Computed values

compound & system & functional & remark & minimum Ni-Cu internuclear distance [Å] & net atomic charge of the Ni solute from Bader analysis [e] & expansion normal to the boundary relative to the clean boundary [Å] \\
\hline
Ni at the Σ9 (114)[1-10] symmetric tilt grain boundary in fcc Cu & substitutional at Cu site, 0.92 solute atoms/nm² & r²SCAN & a lower structure may exist; the solute's site lies off the boundary plane & 2.42 & -0.09 & 0.00 \\